Calculations on a single Co adatom on Cu(100) with Sn in a quarter of its top layer with transition-state theory on PBEsol with r2SCAN+rVV10's prefactor (remark: not checked against measurements; the adatom is metastable, as it's lower once it enters or rearranges the surface; the added element's arrangement is assumed; the prefactor is assumed, and may be tenfold off) yield a Γex per path for adatom exchange with a surface atom at 25 °C of 6.9e+07 s⁻¹, a Γex per path for adatom exchange with a surface atom at 100 °C of 6.5e+08 s⁻¹, a Γex per path for adatom exchange with a surface atom at 250 °C of 8.3e+09 s⁻¹ and a Γex per path for adatom exchange with a surface atom at 400 °C of 3.4e+10 s⁻¹. With transition-state theory on RPBE with r2SCAN+rVV10's prefactor, we obtain for a single Cu adatom on W(110) with Si in a quarter of its top layer (remark: not checked against measurements; the added element's arrangement is assumed; the prefactor is assumed, and may be tenfold off) a Γex per path for adatom exchange with a surface atom at 25 °C of 13000 s⁻¹, a Γex per path for adatom exchange with a surface atom at 100 °C of 580000 s⁻¹, a Γex per path for adatom exchange with a surface atom at 250 °C of 4.4e+07 s⁻¹ and a Γex per path for adatom exchange with a surface atom at 400 °C of 4.9e+08 s⁻¹.